First-principles data

compound; symmetry; theory; n (PBEsol); Δn (PBEsol)
FeVO4; P-1; PBEsol, on the structure from r²SCAN+U, of the electrons alone, at long wavelengths; 3.978; 1.213